First-principles data

amorphous form of InGaZnO4, O atom (bonded to 1 In, 1 Ga and 1 Zn; 3.45 Å from the defect) at an O vacancy (charge +2; the missing O was bonded to 1 Ga and 2 Zn; nearest metals Zn at 2.6 Å, Zn at 2.8 Å, Zn at 2.9 Å, Ga at 2.9 Å and Ga at 3.5 Å) by LAK on r²SCAN geometries (remark: such values missed their lab check; a learned potential made the glass) => ¹⁷O QCC (C_Q) 4.09 MHz
B-doped Σ9 (114)[1-10] symmetric tilt grain boundary of fcc Rh, Γ = 1/1.23 atoms/nm² by RPBE (remark: only its sign in r2SCAN was checked against measurements; the fracture surfaces are metastable) => free-surface minus interface segregation energy per solute atom (Rice-Wang, negative = embrittling), with the most stable site on either fracture surface -0.48 eV
β-Ga2O3 (#12), Se replacing O (Se_{O}), q = 0, 3-fold coordinated O site, host O–Ga bond lengths 1.84–1.94 Å by r²SCAN (remark: such values missed their lab check, which had only other elements) => initial-state chemical shift of the gallium 2p binding energy for one atom 2.3 Å from the centre of the defect, referenced to the perfect lattice 0.41 eV, initial-state chemical shift of the Ga 2p binding energy with respect to the defect-free host, averaged over 2 atoms located 2.4 Å from the center of the defect 0.21 eV, initial-state chemical shift of the Ga 2p binding energy with respect to the defect-free host, averaged over 2 atoms located 2.9 Å from the center of the defect 0.02 eV
charge-compensated Nd-doped tetragonal HfO2 (P42/nmc) with Nd on 6.25% of cation sites and vacancies on 1.56% of O sites, relaxed lattice parameters and positions (zero stress), one Hf30Nd2O63 SQS, no configurational averaging by DFT-LDA (remark: not checked against measurements; the tetragonal cell is distorted, and is tetragonal only on average) => shortest edge length of the pseudo-cubic unit cell 5.055 Å, second-longest pseudocubic lattice parameter 5.058 Å, longest pseudocubic lattice constant 5.091 Å
gas-phase reaction Co(MeCp)(C2H4)2 → Co(MeCp)(C2H4) + C2H4 by a collision-limit estimate on ωB97M(2)//PBE0-D3(BJ) (remark: not checked against measurements; far from the other functionals) => upper-bound log10 k(p→∞) at 200 °C, with k in s⁻¹ -5.9, upper-bound log10 k(p→∞) at 300 °C, with k in s⁻¹ -1.4, upper-bound log10 k(p→∞) at 400 °C, with k in s⁻¹ 1.8
OsAl (#221), H_{i} migration by PBEsol on rescaled r²SCAN geometries (remark: not checked against measurements) => migration energy for three-dimensional diffusion excluding zero-point energy 0.23 eV, Em for 3D diffusion (incl. r2SCAN ZPE) 0.18 eV
InMe3 adsorbed on Si0.5Ge0.5(100)-(2×1), with one H on each dimer atom, molecularly adsorbed at 0.82 per nm² by rev-vdW-DF2//r²SCAN+rVV10 (remark: not checked against measurements; one random arrangement of the alloy; at best metastable, as a reacted form is lower in r2SCAN+rVV10) => adsorption energy (negative if bound) -0.48 eV
Ti5Si3 (#193), Si-rich by 0.2 at.% by r²SCAN + dilute-defect thermodynamics (remark: this method missed its lab check on diffusion in compounds; a lower path may exist; uses lower magnetic states in which it wasn't relaxed) => Arrhenius activation energy of Dc for the Si antisite-vacancy pair at 300 °C, including defect formation and migration 4.43 eV
baddeleyite-type HfO2, As replacing Hf (As_{Hf}), charge -2, spin 1/2, about C1 symmetry, nucleus: O with 1 As at 1.86 Å and 2 Hf at 2.02 to 2.16 Å, 1.86 Å from the atom with the most spin by DD-PBE0 on HSE06 geometries (remark: this charge is never the stable one) => isotropic part of the ¹⁷O hyperfine tensor -8.45 MHz, electron–nuclear dipolar coupling constant T for ¹⁷O (A∥ = A_iso + 2T) -8.63 MHz, ¹⁷O quadrupolar coupling constant CQ -3.73 MHz, local spin population from Voronoi analysis 0.064 electrons
the aqueous conversion of [NbO(NO3)(OH)2(H2O)2] (distorted octahedral, singlet, ligand bound by 1 O) to [NbO(NO3)(OH)2(H2O)] (octahedral, singlet, ligand bound by 2 O), balanced by liquid water; ligand, in any protonation state: nitrate by LC-ωPBE-D3(BJ)/SMD//B3LYP-D4 with no outer waters (remark: not checked against measurements) => ΔG° at 25 °C -1.5 kJ/mol
gas-phase reaction Hf(NMe2)3(OiPr) → Hf(NMe2)2(OiPr) + NMe2 by r²SCAN-D4//PBE0-D3(BJ) (remark: not checked against measurements) => bond dissociation enthalpy at 298 K 362.5 kJ/mol
bulk SnF4 crystal (I4/mmm), etch reaction SnF4(s) + 3 Hacac(g) → SnF(acac)3(g) + 3 HF(g) by ωB97M-V//r²SCAN+rVV10 (remark: only r2SCAN+rVV10 has a lab check's verdict) => total reaction energy per atom removed 1.51 eV
a-In–Ga–Zn–O with cation ratio In:Ga:Zn = 1:2:1, O atom (bonded to 1 In, 1 Ga and 1 Zn; to 1 In, 2 Ga and 1 Zn without the defect; 2.72 Å from the defect) at an O vacancy (charge +2; the missing O was bonded to 1 In and 2 Ga; nearest metals Ga at 2.0 Å, In at 2.4 Å, Ga at 2.6 Å, Zn at 2.6 Å and In at 3.2 Å) by LAK on r²SCAN geometries (remark: such values missed their lab check; a learned potential made the glass; includes a lasting rearrangement of the glass) => ¹⁷O QCC (C_Q) 5.04 MHz
the reaction Si2H6* → 2 SiH3* on Co/Si-terminated CoSi(100) by optB88-vdW//rev-vdW-DF2 (remark: the same calculation in rev-vdW-DF2 missed its lab check; it probably has a faster way to split) => intrinsic activation energy of the surface step, from the adsorbed reactant 0.49 eV, apparent activation barrier, referenced to the gas-phase reactant -1.56 eV
gas-phase dissociation GeEt2Cl2⁻ → GeEtCl2 + C2H5⁻ by ωB97M-V//ωB97X-D3(BJ) (remark: not checked against measurements) => energy of dissociation at 0 K 4.12 eV
pyrrole adsorbed on bare α-MoO3(010), molecularly adsorbed at 0.77 per nm² by RPBE-D3//r²SCAN+rVV10 (remark: the gap nearly closes, so it's sensitive to the cell and method) => adsorption energy (negative if bound) -0.47 eV